When thermal ALD of Ru on Ru(0001) from Ru(Me-amd)2(CO)2, then N2H4 (doses: 10 Pa for 2 s then 100 Pa for 10 s, with 5 s purges, Me-amd: N,N'-dimethylacetamidinate) is calculated with a mean-field microkinetic model on r²SCAN+rVV10//rev-vdW-DF2 (worse than guessing on published processes) (remark: this model missed its lab check; the model has no sink for the precursor's carbon, so any that stays limits growth; self-limited growth, with solid C favoured), the net growth per cycle (GPC) of Ru at 200 °C is 1.5 atoms/nm².

When thermal ALD of RuSi with Ru3(CO)12 as the first precursor and SiH4 as the co-reactant on the Ru/Si-terminated (110) face of CsCl-structured RuSi (doses: 10 Pa for 2 s then 100 Pa for 10 s, with 5 s purges) is calculated with a mean-field microkinetic model on RPBE//rev-vdW-DF2 (worse than guessing on published processes) (remark: this model missed its lab check; growth from the precursor alone may be false; the model has no sink for the precursor's carbon, so any that stays limits growth; unlimited, CVD-like growth from an endless supply of gas, off the film's composition, with solid C favoured), the net growth per cycle (GPC) of Ru at 100 °C is 12 atoms/nm² and the net growth per cycle (GPC) of Si at 100 °C is 18 atoms/nm².